crystal  symmetry  theory  result
Sr3Cu2Ge4  C2/m, monoclinic  r2SCAN  theoretical energy gap 0.00 eV
Na8AmSi6O18  R-3m, rhombohedral  r2SCAN  hole effective mass in the ab plane 18 m_0; effective mass of holes in the c direction 20 m_0